First-principles data

According to HSE06, W₁₁O₄N₁₆ [Cm] has a calculated minimum direct band gap of 0.93 eV, a crystallographic density D_x of 12.06 g cm⁻³ and an energy relative to competing phases of 60 meV per atom. According to HSE06, CuZr₂N₃ [Immm] has a calculated minimum direct band gap of 1.75 eV. According to r2SCAN+U, La2InGaO6 [P21/c] (no spin) has a calculated minimum direct band gap of 3.76 eV. At the HSE06 level, Cs₄K₄CrO₅(N₃)₃F [P1] shows a calculated minimum direct band gap of 1.55 eV and a calculated energy gap including spin-orbit interaction of 1.55 eV. At the r2SCAN+rVV10 level, B2TeS2 [P-1] shows a calculated minimum direct band gap of 1.11 eV. At the HSE06 level, Zn₃Fe₂SiS₈ [P4̄] shows a calculated minimum direct band gap of 2.29 eV. At the r2SCAN level, SrCdAlF7 [Pnma] shows a calculated minimum direct band gap of 5.78 eV. According to r2SCAN+U, LiMn2FeO4 [I-42m] has a calculated minimum direct band gap of 1.77 eV. At the HSE06 level, aluminum antimonate (AlSbO₄) [P4̄2₁m] shows a calculated minimum direct band gap of 3.66 eV. According to HSE06, PbFCl-type zirconium oxysulfide has a calculated minimum direct band gap of 1.66 eV. According to r2SCAN, AgPdNbO₄ [Imm2] has a calculated minimum direct band gap of 1.40 eV. According to r2SCAN, Sr2Y2O5 [Pnnm] has a calculated minimum direct band gap of 4.15 eV. According to HSE06, V₃O₄ [I4₁/amd] has a calculated minimum direct band gap of 1.43 eV, a crystallographic density D_x of 4.83 g cm⁻³ and an energy relative to competing phases of 4 meV per atom. At the HSE06 level, PdSiS₃ [C2/m] shows a calculated minimum direct band gap of 2.61 eV. According to r2SCAN+rVV10, NaTl₂CuSiTe₄ [Ima2] has a calculated minimum direct band gap of 1.27 eV. According to HSE06, Cs₅Li₃Al₆TiF₃₀ [Cm] has a calculated minimum direct band gap of 7.02 eV.